Computed values

At the harmonic transition-state theory on rev-vdW-DF2 level, the reaction Ru(EtCp)2* → Ru(cyclo[C(CHCH3)CHCHCHCH])(EtCp)* + H* on Al-terminated RuAl(100) precovered with 1.9 CH3CH(CH2)CH3 per nm² (1.61 nm² surface supercell) (remark: this method missed its lab check on clean surfaces' barriers; may be too fast, as any rise to the separated fragments isn't counted) shows a log10 of the forward rate constant in s⁻¹ (200 °C) of 0.8, a log10 of the forward rate constant in s⁻¹ (300 °C) of 2.8 and a log10 of the forward rate constant in s⁻¹ (400 °C) of 4.2.